Formula & Case & Method & Remark & QTAIM (Bader) charge of the reacting Ta atom at the transition state [e] & QTAIM (Bader) charge of the reacting W atom at the transition state [e] & QTAIM (Bader) charge of the reacting F atom at the transition state [e] \\
\hline
bare Ta(110) & reaction WF5* → WF4* + F* (further dissociation; following WF6 → WF5* + F*; the grafted W is bonded to four Ta of the surface), 1.23 nm² cell & r2SCAN+rVV10 & the starting surface has a lower form & 0.18 & 1.39 & -0.76 \\